Computed values

| Crystal | Symmetry | Method | Remark | E<sub>form</sub> [eV/atom] |
|---|---|---|---|---|
| YScH<sub>2</sub>ClI<sub>3</sub> | #156 | r2SCAN+D3(BJ) | - | -1.57 |
| KFeO3 | Pm-3m | HSE | - | -0.95 |
| In4CuO7 | C2/m | TM | doubtful: it includes the strain energy of another functional's geometry | -1.37 |
| Sr2LiAuP2 | Pmm2 | SCAN+rVV10 | doubtful: it includes the strain energy of another functional's geometry | -1.07 |
| samarium disulfide | #14 | PET-OMat-S (machine-learned potential) | doubtful: it includes the strain energy of another functional's geometry | -1.73 |
| Mn6ZnGe | P-6m2 | HSE | doubtful: it includes the strain energy of another functional's geometry | 0.74 |
| Cd2InVAs4 | I-4 | r²SCAN | - | -0.16 |
| Sr<sub>2</sub>Pd<sub>3</sub>Ag<sub>4</sub> | #69 | r²SCAN | doubtful: it includes the strain energy of another functional's geometry | -0.37 |
| zinc gallium selenide | #160 | vdW-DF3-opt2 | doubtful: it includes the strain energy of another functional's geometry | -0.48 |
| ordered In<sub>2</sub>S<sub>2</sub>Se<sub>0.5</sub>Te<sub>0.5</sub> | #12 | LDA | - | -0.24 |
| Mg2Pt9Pd | P4/mmm | PET-OMat-S (machine-learned potential) | - | -0.42 |
| Nb3TaRu4 | P4/mmm | HSE | - | -0.39 |